Computed values

compound & symmetry & system & method & remark & result \\
\hline
orthorhombic PAsO$_4$ & Cmcm & - & DFT-PBE & - & lowest optical phonon at the zone centre (negative if imaginary) -230.5 cm⁻¹ \\
monoclinic HfTaSi$_2$O$_8$ & C2/m & - & DFT-r2SCAN & doubtful & density of states within about 0.4 eV of the Fermi level 0.086 states/eV per atom \\
monoclinic SiC & Cm & - & DFT-PBEsol & - & mean distance from the C site to its 4 nearest neighbours 1.758 Å \\
cubic CaHg$_3$ & Pm-3m & - & DFT-r2SCAN & - & density of states within about 0.2 eV of the Fermi level 0.458 states/eV per atom; mean Fermi velocity 8.766 10⁵ m/s \\
monoclinic Hg$_4$SnGeSe$_8$ & C2 & uniaxial strain ε = +3.6% along [010] & HSE06@PBE & - & calculated band gap 0.98 eV \\
orthorhombic ordered Zr$_{1.5}$Ti$_{0.5}$N & Imma & Imm2 ordering & DFT (LDA) & - & calculated band gap 0.00 eV \\
orthorhombic AgBi$_2$ & Cmcm & - & PET-OMat-S (machine-learned potential) & - & volume 29.5 Å³/atom \\
cubic ScTiIr$_6$B & F-43m & - & MACE-MPA-0 (machine-learned potential) & without LO-TO splitting & highest zone-center phonon frequency 678 cm-1 \\
monoclinic SnMgO$_2$ & P2$_1$/m & -0.5% (001) biaxial strain & DFT-PBEsol & - & hole mass (harmonic mean over directions) 1.157 m_e; energy relative to the unstrained cell 0.242 meV/atom; mean in-plane stress, positive in tension -0.283 GPa \\
orthorhombic Zr$_2$NbSiO$_8$ & Cmmm & - & DFT-PBE & - & volume 11.5 Å³/atom \\
orthorhombic Zn$_5$S$_3$SeTe & C222 & - & PET-OMAD-S (machine-learned potential) & - & bulk modulus 67 GPa \\
rhombohedral Co$_3$NiSi$_8$ & R-3m & -1% (10-10) biaxial strain & DFT-PBE & - & volume 12.8 Å³/atom \\